Computed values

- Ca8AgGa2 (C2/m): DFT (r2SCAN) volume 31.2 Å³/atom
- AgSeS (P2/m): DFT (r2SCAN) volume 21.9 Å³/atom